DFT results

LaIrSb in P-62m, (10-10) surface, 6.5 Å film by DFT-HSE06 (remark: doubtful: it includes the strain energy of another functional's geometry) => specific surface energy 0.92 J/m²